Calculated properties

With HSE06, we obtain for Sr2YAgTe4 in P2/m, monoclinic a calculated min. direct gap of 1.614 eV and an orientationally averaged effective hole mass (harmonic average) of 0.425 mₑ. With PET-OMAD-S (machine-learned potential), we obtain for Au2In2Sb in P-3m1 a ΔEf of -0.12 eV per atom. Calculations on MgYAlGe2 in P3m1 with r2SCAN+SOC yield a volume per atom of 21.8 Å3/atom. Calculations on Fe4TiSi3 in P4/mmm with PBEsol yield a calculated bandgap energy of 0.00 eV.